First-principles data

Crystal	System	Functional	Remark	Electron collisional ionisation rate coefficient in a Maxwellian plasma with kT_e = 2 eV [m³/s]	Electron collisional ionisation rate coefficient in a Maxwellian plasma with kT_e = 3 eV [m³/s]	Electron collisional ionisation rate coefficient in a Maxwellian plasma with kT_e = 5 eV [m³/s]	Electron collisional ionisation rate coefficient in a Maxwellian plasma with kT_e = 10 eV [m³/s]
gaseous AlCl(NH3)	name: amminechloroaluminium	binary-encounter-Bethe (BEB) theory on Hartree-Fock orbitals with an ωB97M-V threshold	not checked against measurements	9.8e-16	5.2e-15	2.4e-14	9.3e-14
gaseous SiH2(vinyl)	name: dihydrido(vinyl)silicon	binary-encounter-Bethe (BEB) theory on Hartree-Fock orbitals with an ωB97M-V threshold	not checked against measurements	5e-16	3e-15	1.6e-14	7.1e-14